DFT results

formula  space group  experiment  functional  formation energy from the elements [eV per atom]
rhombohedral Tl2O  R-3m  formation enthalpy = -180.8 kJ/mol  BEEF-vdW, with its ensemble's spread  -0.62
ThSi2  P6/mmm  formation enthalpy = -174.1 kJ/mol (hexagonal, 298 K)  SCAN  -0.57